Computed values

formula  space group  theory  shear modulus [GPa]  Young's modulus [GPa]
BaPd5Sn3  Cmcm  r2SCAN meta-GGA  22  62
SrMg14FeSi8O32  P-1  r2SCAN+U  76  190
ScZrSn  P4/nmm  r2SCAN meta-GGA  35  93
Ba2MgAl7  C222  r2SCAN+rVV10  41  97